Simulation summary

HSE06 run on Ni4CoSc5 (space group P4/mmm), (110) slab, film thickness 6.6 Å (remark: doubtful) finished: work function = 3.75 eV
PBEsol run on SnV4C2Se (space group P-6m2) finished: lowest optical phonon frequency at Γ (imaginary shown as negative) = 85.59 cm-1
r2SCAN run on La2Ni2Zn (space group Immm), (100) surface, 6.5 Å film finished: mean nearest-neighbor separation = 2.580 Å, film thickness t from the outermost nuclear positions = 4.771 Å, minimum interatomic distance = 2.306 Å
SevenNet-0+D3(BJ) (machine-learned potential) run on Sn4HfSe10 (space group P-3m1) (remark: doubtful: it relaxed to a cell whose proportions differ from the given one's by over 8%) finished: bulk modulus = 37 GPa